r²SCAN run on the Si-terminated fluorite CoSi2(111) / 3.3 O atoms per nm² / Si-terminated fluorite CoSi2(111) junction, listed from the bottom up, close-packed rows parallel, the two leads aligned (remark: an idealized interface; a lower structure may exist) finished: net Bader charge per area of the O = -5.5 e/nm²